Simulation summary

Calculations on Au substituting for Co in CoNiCuSi in F-43m (1 in 8) with DFT-PBEsol (remark: doubtful) yield a net spin moment of the cell of 2.961 μB. With r2SCAN+rVV10, we obtain for a neutral K vacancy in KVCl6 in F-43m (32-atom cell) (remark: doubtful) a net spin moment of the cell of 1 μB.